Calculated properties

According to ωB97X-D3(BJ), the transition state of the gas-phase abstraction SiCl(CH3)3 + SiH3 → Si(CH3)3 + SiH3Cl (doublet path) has a magnitude of the imaginary frequency of 154 cm-1, a Si-Si distance (additional bond between the two reactants) of 2.55 Å, a Si-Si Mayer bond order (additional bond between the two reactants) of 0.56, a total Hirshfeld charge on the first reactant's atoms of 0.01 e and a net spin population on the first reactant's atoms of 0.62.
According to HSE06 on r²SCAN geometries, an O atom (bonded to 3 Ga; 2.63 Å from the defect) at an O vacancy holding one H (charge +1; as H on metal; the missing O was bonded to 1 Ga and 2 Zn; nearest metals Ga at 1.7 Å, Zn at 2.2 Å, Zn at 2.3 Å, Ga at 3.2 Å and Ga at 3.4 Å) in amorphous InGaZnO4 (remark: such values missed their lab check; a learned potential made the glass) has a quadrupole coupling C_Q of ¹⁷O of 4.01 MHz.
At the ωB97X-D3(BJ) level, gaseous BH3(AsH3) (name: (arsine)trihydridoboron) shows a zero-point energy of 1.486 eV, a lowest harmonic wavenumber of 185 cm-1 and a highest harmonic wavenumber of 2558 cm-1.
According to ωB97M-V//ωB97X-D3(BJ), the electron-attachment-induced cleavage of vapor-phase ClNO into neutral NCl and the atomic oxygen anion (remark: not checked against measurements) has a thermochemical threshold energy at 0 K of 3.80 eV.